cubic Sn4As3P (Pm-3m, no. 221)
functional: GGA-PBEsol
DOS near EF (about ±0.4 eV): 0.347 states/eV per atom

WGe2 (I4/mmm), (110) surface, 9.4 Å film
functional: GGA-PBEsol
vacuum work function: 4.47 eV

monoclinic MoP4(001) (C2/c, no. 15), 8.1-Å-thick slab
functional: GGA-PBE
DOS near EF (about ±0.2 eV): 0.357 states/eV per atom

tetragonal SrCu2Sb2 (P4/nmm, no. 129), neutral Sr self-interstitial, supercell size: 30 atoms
functional: GGA-PBEsol
DOS near EF (about ±0.4 eV): 0.281 states/eV per atom